- a-Ti0.6Y0.4O1.8–1L-WS2 interface: r²SCAN with hybrid band edges (remark: a learned potential made the glass; this method failed its lab check) electron barrier 1.082 eV, hole barrier 1.915 eV